DFT results

r²SCAN gives a (021) slab of Ti$_{3}$Hf$_{2}$Ge$_{4}$ (Pnma, #62) an E$_{surf}$ of 1.96 J/m². r²SCAN gives interstitial S in Mo5B3 (I4/mcm) (remark: with the framework broken) a S binding energy (one added atom) of -4.18 eV. r2SCANh gives Ga$_{2}$GeTe (I$\bar{4}$2d, #122) an average volume per atom of 26.3 Å³/atom. r²SCAN predicts that Sn$_{11}$AuO$_{24}$ (P2/m, #10) has a magnetization M of 0.00 Bohr magnetons per atom. r²SCAN gives a (01$\bar{1}$5) slab of CrMo$_{7}$ (R$\bar{3}$m, #166) a work function Φ of 4.00 eV. HSE06 (on a learned potential's structures, which DFT didn't relax again where its forces were small, with any size correction from that potential's own relaxations, and in HSE06's lattice) predicts that bismuth niobate (P$\bar{1}$, #2) has a HSE06 migration barrier of interstitial Cu along the lowest-energy path of 0.449 eV. r²SCAN predicts that gallium dissolved at low concentration in Ti$_{2}$GeSi (P2$_{1}$/m, #11) has an enthalpy of solution of Ga of 0.08 eV, a ΔH$_{sol}$(Ga) at saturation of 0.16 eV and a change in crystal volume on incorporating a single gallium impurity of 0.4 Å^3. r²SCAN predicts that Ti$_{2}$GeC MAX phase (P6$_{3}$/mmc, #194) has an elongation of the equilibrium crystal habit of 1.36, a Wulff shape flatness of 1, a fractional area of the dominant set of symmetry-equivalent faces on the Wulff polyhedron of 48.1 %, an average surface energy γ$_{avg}$ of the Wulff particle of 2.09 J/m², a formation energy of a 5 nm nanoparticle of -0.666 eV atom⁻¹ and a sphericity of the Wulff shape of 0.93.